Calculated properties

1. CsTl$_{2}$ZnBr$_{5}$ [I4/mcm]: r2SCAN+rVV10 in-plane (ab) electron effective mass 0.64 mₑ, m$_{e}$*[001] 1.6 mₑ
2. TiHSeBr [R3m]: r2SCAN+rVV10 in-plane (ab) electron effective mass 2.0 mₑ, m$_{e}$*[001] 0.92 mₑ
3. PrH2Cl [R-3m]: r2SCAN+rVV10 in-plane (ab) electron effective mass 0.87 mₑ, m$_{e}$*[001] 5.0 mₑ
4. Ca$_{2}$SnI$_{6}$ [P-31m]: r2SCAN+rVV10 in-plane (ab) electron effective mass 1.3 mₑ, m$_{e}$*[001] 1.1 mₑ
5. K$_{2}$C$_{2}$ [I4$_{1}$/acd]: r²SCAN in-plane (ab) electron effective mass 0.95 mₑ, m$_{e}$*[001] 3.3 mₑ
6. SbSiSe$_{3}$ [R-3]: r2SCAN+rVV10 in-plane (ab) electron effective mass 0.16 mₑ, m$_{e}$*[001] 0.42 mₑ
7. Na$_{2}$SrPuO$_{4}$ [P2/m]: r²SCAN electron m* at 3° relative to the c axis 2.3 mₑ, conduction-band effective mass along b 4.4 mₑ, electron effective mass at 3° from the normal to the bc plane 13 mₑ
8. Cs$_{2}$NaSnOF$_{5}$ [I4mm]: r²SCAN in-plane (ab) electron effective mass 0.60 mₑ, m$_{e}$*[001] 0.54 mₑ